Computed values

uncovered (0001) face of titanium, surface Ti atom (bonded to 9 Ti, and to O of the adsorbate; level with the adsorbate-free surface's top heavy atom) beside reacted iPrOH (split into C3H7O (on Ti) and H (on Ti)), adsorption density 0.84 nm⁻² / r2SCAN+rVV10 (remark: other products may be lower) / shortest Ti-Ti bond distance 2.77 Å / length of the longest titanium–titanium bond 2.97 Å / interatomic distance of the Ti-O bond (substrate to adsorbate) 2.00 Å